DFT results

Task: estimate the PBE result for TaNbN2 (Pmm2) (remark: doubtful: it includes the strain energy of another functional's geometry).
Answer: formation energy -1.22 eV/atom

Q: What does PBE+D3 give for Li2Ag2Sn2SbAs3 (Fmm2)?
A: The formation energy is -0.16 eV/atom.

Q: What does MACE-MPA-0 (machine-learned potential) give for Tl3Ag (Fm-3m)?
A: The formation energy is 0.11 eV/atom.

Task: estimate the SevenNet-0 (machine-learned potential) result for BeFeCoSi (F-43m).
Answer: formation energy -0.52 eV/atom

Task: estimate the PET-OMat-S (machine-learned potential) result for Ti2CrN3 (Immm).
Answer: formation energy -1.32 eV/atom

Q: What does PET-OMat-S (machine-learned potential) give for LiSi2N3 (Cmc21)?
A: The formation energy is -1.21 eV/atom.

Q: What does r²SCAN give for Si5C4Ge (I-4) (remark: doubtful: it includes the strain energy of another functional's geometry)?
A: The formation energy is -0.02 eV/atom.

Task: estimate the rev-vdW-DF2 result for PtAsF (P3m1).
Answer: formation energy -0.82 eV/atom

As measured, GeBi2Te4 (R-3m) has a formation enthalpy of -0.169 eV/atom.
Task: estimate the PET-OMAD-S (machine-learned potential) result for GeBi2Te4 (R3m) (remark: doubtful: it includes the strain energy of another functional's geometry).
Answer: formation energy -0.17 eV/atom

Q: What does PBE give for In2NAs (Pmn21)?
A: The formation energy is 0.10 eV/atom.

Q: What does LDA give for PdNiGe2 (Pmm2) (remark: doubtful: it includes the strain energy of another functional's geometry)?
A: The formation energy is -0.29 eV/atom.

Q: What does LDA give for CoNi2B3 (C2/m) (remark: doubtful: it includes the strain energy of another functional's geometry)?
A: The formation energy is -0.33 eV/atom.

Q: What does SevenNet-0+D3(BJ) (machine-learned potential) give for yttrium niobate (YNbO4) (P2/c)?
A: The formation energy is -3.17 eV/atom.

Task: estimate the PBE result for ordered CaSe0.5Te0.5 (R-3m).
Answer: formation energy -1.82 eV/atom

Q: What does vdW-DF-cx give for NaLiTaNbO6 (R3) (remark: doubtful: it includes the strain energy of another functional's geometry)?
A: The formation energy is -2.67 eV/atom.

Task: estimate the PBEsol result for Mg2Ge3O8 (C2/m).
Answer: formation energy -2.11 eV/atom